Computed values

Task: estimate the r2SCAN with a full core hole result for an O atom (neighbours Ga at 1.90 Å (which has 4 O), Zn at 2.03 Å (4 O), Zn at 2.05 Å (4 O), Zn at 2.08 Å (4 O)) in low-density non-crystalline InGaZnO4 (mass density 5.53 g/cm³) (defect-free quenched configuration #3, spectral broadening 1 eV, measured ZnO peak used as the energy calibration standard) (remark: not checked against measurements; a learned potential made the glass).
Answer: oxygen K-edge photoabsorption cross section at peak 1 of 2 1.20 Mb and O K-edge absorption cross section at the 2nd of 2 peaks 0.76 Mb